DFT results

Formula  Symmetry  Case  Theory  Remark  Calculated band-gap energy [eV]  experiment
hexagonal GeSb4Te7  P-3m1  sheared by +6.75% between the [11-20] and [0001] axes  DFT (LDA)  doubtful: the gap is so narrow that the bands may be crossed or inverted  0.03  GeSb4Te7 (amorphous): optical gap 0.5 eV (film, optical transmission)
Mg2SiO4  Fd-3m  -  DFT-HSE06  -  6.92  Mg2SiO4 (forsterite, Pnma): optical gap 7.5 eV (single crystal, onset of absorption, possibly excitonic, band gap may be higher, optical transmission)
AlBP2  Pmm2  -  HSE06@PBE  -  1.05  -
t-HfO2  -  -  r2SCAN0  -  7.44  HfO2 (phase not stated): band gap 5.6 eV (approximate, gate dielectric)
SnCdAg2  P3m1  -  r2SCAN+rVV10  -  0.00  -
Zr2SrBaO6  P4/mmm  fixed BaSrTi2O6 cell  DFT-PBEsol  -  3.38  -
HgMg3S3Se  P3m1  -  PBEsol+SOC  -  1.18  -
PtMgO2  R-3m  -  LDA+U  -  0.00  -